DFT results

hexagonal Pt$_5$Ba (P6/mmm), Zn atom occupying a Pt lattice site (6-fold site), doped with 3.33% zinc
functional: vdW-DF
remark: doubtful: the average over energy may be far from the value at the Fermi level itself, and can even change the other way
D(E) averaged from about 0.4 eV below to about 0.4 eV above E$_F$: 0.712 states/eV per atom